First-principles data

## sodium tantalum niobium oxide (Na$_2$TaNbO$_4$) (space group No. 6)
r2SCAN results
K$_0$: 141 GPa

## lithium magnesium aluminum sulfide (LiMg$_2$AlS$_4$) (space group No. 82)
r2SCAN results
K$_0$: 55 GPa